r2SCAN gives Hf5TaN6 (C2/m) a C_abs/V of a small sphere in water (400–700 nm) of 31 μm²/μm³ and a C_abs/V of a small sphere in water (700–1350 nm) of 1.1 μm²/μm³.

r2SCAN predicts that Sc4Pd5Pt4 (I4/m) has a C_abs/V of a small sphere in water (400–700 nm) of 13 μm²/μm³ and a C_abs/V of a small sphere in water (700–1350 nm) of 4.9 μm²/μm³.

r2SCAN gives Sr2Pt2Ag (Immm) a C_abs/V of a small sphere in water (400–700 nm) of 18 μm²/μm³ and a C_abs/V of a small sphere in water (700–1350 nm) of 9.2 μm²/μm³.

r2SCAN predicts that ScRhGa3 (Pm-3m) has a C_abs/V of a small sphere in water (400–700 nm) of 13 μm²/μm³ and a C_abs/V of a small sphere in water (700–1350 nm) of 5.6 μm²/μm³.

r2SCAN predicts that Sc5MgAg4 (P4/mmm) has a C_abs/V of a small sphere in water (400–700 nm) of 28 μm²/μm³ and a C_abs/V of a small sphere in water (700–1350 nm) of 9.5 μm²/μm³.

r2SCAN predicts that SrYAu2Ga4 (Amm2) has a C_abs/V of a small sphere in water (400–700 nm) of 13 μm²/μm³ and a C_abs/V of a small sphere in water (700–1350 nm) of 4.1 μm²/μm³.

r2SCAN predicts that SrCu4Al6 (P-6m2) has a C_abs/V of a small sphere in water (400–700 nm) of 11 μm²/μm³ and a C_abs/V of a small sphere in water (700–1350 nm) of 3.8 μm²/μm³.

r2SCAN gives Sr2Cu3ZnGe4 (P-4m2) a C_abs/V of a small sphere in water (400–700 nm) of 23 μm²/μm³ and a C_abs/V of a small sphere in water (700–1350 nm) of 6.6 μm²/μm³.